Calculated properties

Compound	Space group	System	Functional	Remark	Result
θ-aluminum oxide	-	V$_\text{O}$-Ga$_\text{Al}$, charge -1, spin 1/2, on the Al site with 4 O at a mean 1.77 Å and the O site with 3 Al at a mean 1.79 Å, about C1 symmetry, nucleus: Al with 5 O at 1.89 to 2.05 Å, with the most spin	r2SCAN on HSE06 geometries	the sign means little, as η is near 1	quadrupole coupling eQVzz/h of ²⁷Al -4.72 MHz
cubic Y2O3	Ia-3	Al on Y's site next to Ge on Y's site, charge 0, spin 1/2, on the Y site with 6 O at a mean 2.28 Å and the Y site with 6 O at a mean 2.28 Å, about C1 symmetry, nucleus: Al with 4 O at 1.82 to 1.89 Å, part of the defect, 3.87 Å from the atom with the most spin	r2SCAN on HSE06 geometries	this charge is never the stable one	quadrupole coupling eQVzz/h of ²⁷Al -5.35 MHz; net spin on the atom (in its Voronoi cell) 0.000 electrons
wurtzite AlN	P63mc	Ca on Al's site next to Li on Al's site, charge -2, spin 1/2, about Cs symmetry, nucleus: Al with 4 N at 1.86 to 1.90 Å, 4.5 Å from the atom with the most spin, mean of 2 alike	PBEsol on HSE06 geometries	-	quadrupole coupling eQVzz/h of ²⁷Al 2.93 MHz; net spin on the atom (in its Voronoi cell) 0.003 electrons
4H-silicon carbide	-	O$_\text{C}$-Al$_\text{Si}$, 4H polytype, charge 0, spin 1/2, on the hexagonal site of C and the quasi-cubic site of Si, about C1 symmetry, nucleus: Al with 1 O at 1.94 Å and 3 C at 1.95 to 1.97 Å, part of the defect, 3.31 Å from the atom with the most spin	PBEsol on HSE06 geometries	-	quadrupole coupling eQVzz/h of ²⁷Al 16.4 MHz; net spin on the atom (in its Voronoi cell) 0.024 electrons
HZO	Pc	La$_\text{Zr}$-Al$_\text{Hf}$, polar orthorhombic phase, Hf and Zr in alternate (001) planes, charge -1, spin 1/2, about C1 symmetry, nucleus: Al with 5 O at 1.84 to 1.98 Å, part of the defect, 1.87 Å from the atom with the most spin	DD-PBE0 on HSE06 geometries	this charge is never the stable one	quadrupole coupling eQVzz/h of ²⁷Al 3.21 MHz; net spin on the atom (in its Voronoi cell) -0.005 electrons